First-principles data

1. Ca4AgCuN2 (calcium silver copper nitride) (#38), (110)-oriented surface, 5.7 Å film: DFT-r2SCAN ionization potential 2.9 eV
2. La3NbO7 (lanthanum niobium oxide) (#20), substitutional tin impurity at the niobium site, 1 in 4: DFT-PBEsol theoretical max. energy gap near EF 3.298 eV, theoretical gap between the highest occupied and lowest unoccupied levels 0.000 eV; vs lab value: undoped La3NbO7 (phase not stated): band gap = 3.9 eV (powder)
3. CsRb3C4O4 (#38): DFT-r2SCAN me* 0.60 m_0
4. MgTi4InN2 (P-6m2), (11-20) surface, 7.6 Å film: DFT-PBEsol work function φ 3.5 eV
5. Ga2BN2P (#44), (100)-oriented surface, 4.8 Å film: PBEsol+D3(BJ) ionization potential 5.2 eV
6. Sb8Te3 (#12), substitutional iodine impurity at the tellurium site (6-fold site), 1 in 9: r2SCAN+D3(BJ) lattice parameter a 7.523 angstrom, b-axis lattice constant 4.338 angstrom, unit-cell parameter c 21.49 angstrom, ⟨dNN⟩ (dopant site, 6-fold coordination) 3.314 angstrom, relative variation of the volume per atom 0.773 %
7. intermetallic YFe6Ga6 (#71), neutral iron vacancy defect (site 1 of 2), 26-atom cell, from the pure elements: DFT-PBEsol formation enthalpy 2.0 eV
8. intermetallic MgRuNiGa (#47), neutral antisite ruthenium on the magnesium sublattice, 32-atom cell, from the pure elements: DFT-PBEsol formation enthalpy 1.0 eV
9. Rb2OsF6 (Fm-3m), neutral F interstitial, 36-atom cell: HSEsol net spin magnetisation per cell 7 Bohr magnetons, largest atomic spin magnetic moment 1.217 Bohr magnetons
10. intermetallic BaAu5 (#191): r2SCAN+rVV10 (remark: doubtful: it includes the strain energy of another functional's geometry) formation energy -0.3 eV atom⁻¹
11. intermetallic YScAuAg (#216), (110)-oriented surface, 4.9 Å film: DFT-HSE06 (remark: doubtful) average DOS within approximately ±0.2 eV of the Fermi level 0.744 states/eV per atom
12. intermetallic Ta4FeCo (#97), (100)-oriented surface, 9.0 Å film: DFT-PBEsol γ_surf 3.2 J m⁻²
13. MnTe2S6 (#12), neutral tellurium vacancy defect, 27-atom cell: rVV10 net spin magnetisation per cell 7.003 Bohr magnetons, largest atomic spin magnetic moment 2.703 Bohr magnetons
14. intermetallic TiTaWAl (#216): PET-OMat-S (machine-learned potential) Voigt–Reuss–Hill shear modulus 51.69 GPa, E_Hill 141.2 GPa, elastic tensor component C11 210.7 GPa, elastic tensor component C12 158.4 GPa, elastic tensor component C44 81.34 GPa, νH 0.366
15. Ti6CoS2 (titanium cobalt sulfide) (#157), neutral sulfur vacancy defect, 27-atom cell, from the pure elements: DFT (LDA) (remark: doubtful: it includes the strain energy of another functional's geometry) formation enthalpy 5.3 eV
16. In3AsSb2 (Cm), neutral In-on-As antisite (5-fold site), 24-atom cell, from the pure elements: vdW-DF2 (remark: doubtful: it includes the strain energy of another functional's geometry) formation enthalpy 0.6 eV
17. Ba3FeO4 (barium iron oxide) (#167), substitutional copper impurity at the iron site, 1 in 4: r2SCAN+rVV10 theoretical max. energy gap near EF 2.096 eV, theoretical gap between the highest occupied and lowest unoccupied levels 0.000 eV
18. intermetallic VIr2Zn (#123), (110)-oriented surface, 7.9 Å film: HSEsol theoretical energy band gap 0.0 eV
19. KCu2BiCl6 (R-3): DFT-HSE06 theoretical max. energy gap near EF 3.469 eV, theoretical gap between the highest occupied and lowest unoccupied levels 3.469 eV
20. intermetallic Ta2Nb2W7Mo (#156), neutral niobium vacancy defect (14-fold site), 36-atom cell: DFT-r2SCAN average outward movement of the atoms coordinating the defect site -0.040 angstrom, maximum displacement of a host atom from its unrelaxed position 0.088 angstrom
21. Fe13Ge3 (iron germanide) (#221): r2SCAN+rVV10 average DOS within approximately ±0.4 eV of the Fermi level 0.642 states/eV per atom, spin polarisation near the Fermi level -43.90 %, largest atomic spin magnetic moment 2.862 Bohr magnetons
22. Pb4Cd2O4BrCl3 (#1): DFT (LDA) (remark: doubtful: it includes the strain energy of another functional's geometry) mixing energy relative to Pb2CdO2Cl2 and Pb2CdO2Br2 in the C2/m structure 1.710 meV atom⁻¹
23. ZrTiSn (P-62m), (10-10) surface, 12.9 Å film: PET-MAD-S 1.6 (machine-learned potential) γ_surf 1.9 J m⁻²
24. intermetallic Ag3ZnIn3 (#194), (0001)-oriented surface, 4.5 Å film: DFT-r2SCAN work function φ 3.9 eV